Computed values

CaBiSbTiO6 (R3) was studied in r2SCAN, where its maximum zone-centre vibrational frequency of the computational cell equals 680.4 cm-1.